DFT results

Formula & Symmetry & Case & Theory & Remark & Result \\
\hline
Sc2GeO5 & C2/c & (001) surface, ending in GeO over Sc, from the bulk band edges & r²SCAN & - & IP 6.52 eV \\
trigonal Mo$_3$Se$_4$S$_2$ & P3m1 & S vacancy defect (Vac$_\text{S}$), 1b position, fractional coordinates 1/3, 2/3, 0.27 & DD-RSH-CAM & - & ε(0/-) − E$_v$ 0.60 eV; E$_c$ − ε(0/-) 0.31 eV \\
trigonal Ba$_9$Sn$_3$N$_2$(10$\bar{1}$0) surface & P$\bar{3}$m1 & terminated by half a plane of BaSn over 2 Ba & r²SCAN & - & average surface stress (f$_{xx}$ + f$_{yy}$)/2 (positive in tension) 0.3 N/m \\
MnAl0.5Ga0.5 & P4/mmm & random alloy & r²SCAN & - & mean first-shell distance R for Mn–Al pairs 2.68 Å; mean first-shell distance R for Mn–Ga pairs 2.67 Å; mean separation between nearest-neighbor aluminum atoms 2.77 Å; mean first-shell distance R for Al–Ga pairs 2.77 Å; mean separation between nearest-neighbor gallium atoms 2.80 Å \\
Hf$_{0.75}$Zr$_{0.25}$Se$_3$ & P2$_1$/m & substitutionally disordered alloy & HSE06 & - & calculated energy band gap 0.98 eV \\
orthorhombic Cd$_2$ZnO$_3$ & Imm2 & Cr-on-Zn substitution (Cr$_\text{Zn}$) & r2SCAN with HSE06 band edges & further charges may be stable; Its formation energy is below zero at every Fermi level, so either the crystal takes up this defect in bulk, or a competing phase that would limit it isn't listed & ZPL (e⁻ capture at q = +3) 0.96 eV; reorganisation energy λ for electron capture by a centre of charge +3 0.59 eV; average phonon energy ⟨ħω⟩ for electron trapping at a defect of charge +3 74 meV; HR factor S, lower limit (e⁻ capture, charge state +3) 8.1; classical ΔE$_b$ for nonradiative electron capture at charge +3 0.05 eV \\
tetragonal Al$_2$CS & P$\bar{4}$m2 & N-on-C substitution (N$_\text{C}$) & HSE06 & - & ε(+/0) − E$_v$ 1.15 eV; E$_c$ − ε(+/0) 0.04 eV \\
SrIn & Fdd2 & (131) surface, ending in Sr over In (out of SrIn2), In, half a plane of Sr and Sr & r²SCAN & - & WF 2.79 eV \\
orthorhombic calcium hafnium sulfide (CaHfS$_3$) & Pnma & Ca on the Hf site (Ca$_\text{Hf}$), under the most favorable growth conditions for the defect & r2SCAN with HSE06 band edges & further charges may be stable & E$_f$(q = 0, E$_F$ = E$_{VBM}$) 3.01 eV; E$_f$(q = -1, E$_F$ = E$_{VBM}$) 3.02 eV; E$_f$(q = -2, E$_F$ = E$_{VBM}$) 3.41 eV \\
BaSm$_2$PtO$_5$ & No. 127 & Sm-on-Pt antisite & r2SCAN with HSE06 band edges & - & 0–0 transition energy for hole capture starting from charge state 0 2.70 eV; lattice relaxation energy for hole capture by the 0 charge state 1.40 eV; avg. phonon energy (h⁺ capture at q = 0) 55 meV; S (Huang–Rhys, lower bound) for h⁺ capture at q = 0 25.5; classical hole capture barrier from the configuration coordinate diagram (initial charge 0) 0.30 eV; emission maximum assuming radiative hole capture by a center of charge 0 1.30 eV \\
orthorhombic Ce$_4$NS$_3$Cl$_3$(0 1 0) surface & Cmc2$_1$ & terminated by S over 2 Cl & r²SCAN & - & E$_{surf}$ 0.32 J/m² \\
monoclinic Sn$_2$TeSe$_3$(2 0 $\bar{1}$) surface & Pm & terminated by Sn over Se, Se, Sn and Te & r2SCAN+rVV10 & - & WF 5.15 eV \\
orthorhombic Y$_3$O$_4$Br & Cmcm & Br vacancy defect (Vac$_\text{Br}$) & r2SCAN with HSE06 band edges & - & PL band width W(300 K) for hole capture by the 0 state 0.52 eV \\
ZrW2O8 & P-3m1 & W and Zr on each other's sites, charge: 0 & r2SCAN+rVV10 & - & formation energy of a close antisite pair 3.12 eV \\
wurtzite zinc(II) selenide & - & Al-on-Zn substitution (Al$_\text{Zn}$), under the most favorable growth conditions for the defect & r2SCAN with HSE06 band edges & - & E$_f$(q = +1, E$_F$ = E$_{VBM}$) -1.48 eV; E$_f$(q = 0, E$_F$ = E$_{VBM}$) 0.95 eV \\
spinel cadmium iron oxide(3 1 1) surface & Fd$\bar{3}$m & terminated by half a plane of O over O, from the bulk band edges & r2SCAN+U & - & EA 3.46 eV \\
tetragonal CaSiP$_2$(1 0 2) surface & P4$_1$2$_1$2 & terminated by P over 3 Ca (out of Ca$_3$Si), CaSi (out of Ca$_3$Si) and P & r²SCAN & - & WF 4.16 eV \\
monazite-type bismuth(III) arsenate & - & O vacancy defect (Vac$_\text{O}$), site multiplicity 4, Wyckoff letter e, coordinates 0.36 0.6 0.03 & DD-RSH-CAM & - & ε(2+/0) − E$_v$ 3.15 eV; E$_c$ − ε(2+/0) 2.67 eV; ε(0/2-) − E$_v$ 4.35 eV; E$_c$ − ε(0/2-) 1.47 eV \\
β-gallia & - & Cl-N pair (Cl$_\text{O}$–N$_\text{O}$) & HSE06 & Cl_O–N_O(+4) may not be converged & ε(4+/2+) − E$_v$ 0.39 eV; E$_c$ − ε(4+/2+) 3.80 eV \\
HfSiO4 & I41/amd & vacancy of O next to a vacancy of Si & HSE06 & v_O–v_Si(+2) can rearrange into a lower defect; the host may rearrange around v_O–v_Si(+2); the host may rearrange around v_O–v_Si(+1); v_O–v_Si can rearrange into a lower defect & ε(2+/+) − E$_v$ 1.42 eV; E$_c$ − ε(2+/+) 5.82 eV \\
Y2NiPt3Ge4 & P-4m2 & (100) surface, ending in YNiPtGe2 over YPt2Ge2 and, on the other side, ending in YPt2Ge2 over YNiPtGe2 & r²SCAN & - & avg. surface energy γ$_s$ 1.24 J/m²; average of the principal surface stresses (mean of both faces, tension positive) 2.7 N/m \\
A15 trichromium silicide & - & Cr vacancy hopping, path: the easiest & r2SCAN on a learned potential's paths & - & migration barrier 1.32 eV \\
tetragonal CaCu$_2$P$_2$(1 0 3) surface & I4/mmm & terminated by Cu over P & r²SCAN & - & WF 3.85 eV \\
alpha-germanium(IV) nitride & - & Ni-on-Ge substitution (Ni$_\text{Ge}$), on the 6c site with fractional coordinates (0.08, 0.51, 0) & r2SCAN with HSE06 band edges & further charges may be stable & ZPL (e⁻ capture at q = 0) 2.55 eV; reorganisation energy λ for electron capture by a centre of charge 0 0.45 eV; average phonon energy ⟨ħω⟩ for electron trapping at a defect of charge 0 86 meV; HR factor S, lower limit (e⁻ capture, charge state 0) 5.3; classical ΔE$_b$ for nonradiative electron capture at charge 0 2.43 eV; peak emission energy E$_{em}$ for electron capture at charge 0 (if radiative) 2.09 eV \\
cubic LiAlGe & F$\bar{4}$3m & native Ge interstitial (Ge$_\text{i}$), under the most favorable growth conditions for the defect & r2SCAN with HSE06 band edges & further charges may be stable & formation energy with the Fermi level at midgap 3.02 eV \\
Th3In5 & Cmcm & (111) surface, ending in Th over Th and 3 In & r²SCAN & - & WF 3.34 eV \\
triclinic Hf$_2$ON$_2$ & P1 & C-on-O substitution (C$_\text{O}$), Wyckoff position 1a (0.22, 0.74, 0.21) & r2SCAN with HSE06 band edges & further charges may be stable & ZPL (e⁻ capture at q = -1) 1.68 eV; reorganisation energy λ for electron capture by a centre of charge -1 0.61 eV; average phonon energy ⟨ħω⟩ for electron trapping at a defect of charge -1 57 meV; HR factor S, lower limit (e⁻ capture, charge state -1) 10.7; classical ΔE$_b$ for nonradiative electron capture at charge -1 0.47 eV; peak emission energy E$_{em}$ for electron capture at charge -1 (if radiative) 1.07 eV \\
orthorhombic Sr$_3$AgGa & Cmcm & - & r2SCAN+rVV10 & - & E$_{exfol}$ 49.8 meV/Å^2; E$_{exf}$ 153 meV/atom; density of states D(E$_F$) of the free-standing layer 0.51 per eV per atom; single-layer work function Φ 2.80 eV; monolayer thickness between outermost atomic centers 7.48 Å \\
monoclinic Ni$_4$Ge$_3$Si(1 0 0) surface & Pm & terminated by half a plane of Ge over Ni & r²SCAN & - & WF 4.77 eV \\
tetragonal AlVSbO$_6$(1 1 0) surface & P4$_2$nm & terminated by 3 O over Al$_2$V$_2$Sb$_2$O$_6$, from the bulk band edges & r2SCAN+U & - & IP 7.23 eV \\
Fr3Lu(PO4)2 & P-3m1 & Cl on O's site, site 2d at 1/3 2/3 0.87 & r2SCAN with HSE06 band edges & - & number of unpaired electrons in the +1 charge state 0.00; number of unpaired electrons in the 0 charge state 1; number of unpaired electrons in the -1 charge state 0.00 \\
orthorhombic Ga$_2$AlN$_3$ & Imm2 & - & r2SCAN with HSE06 band edges & - & p-type pinning energy E$_{pin}$(p) − E$_{VBM}$ 0.23 eV; E$_C$ − E$_F$ at the n-type dopability limit -0.95 eV \\